HSE06 on r²SCAN+rVV10 geometries predicts that Pca2₁ HfO2 with 6.25% Y on cation sites, compensated by vacancies on 1.56% of O sites (ε = -2% (biaxial), (111) film, Hf30Y2O63 SQS supercell, uniform P reversal along the tetragonal-mediated path) has a computed electronic band gap (at the transition state) of 5.4 eV.